DFT results

When a random alloy of Ca2Ni0.5Co0.5WO6 (P21/c) is calculated with r2SCAN+U, the average magnitude of the local Co spin moment (atomic spheres) is 2.61 Bohr magnetons and the average magnitude of the local Ni spin moment (atomic spheres) is 1.71 Bohr magnetons.
We ran DFT-HSE06 on Ge incorporated on the As sublattice in As4 Mg1 (P4₁2₁2) (site 8b at 0.07 0.68 0.8) and found that its (0/-) thermodynamic transition level above the valence band edge is 0.07 eV and its (0/-) thermodynamic transition level below the conduction band edge is 1.40 eV.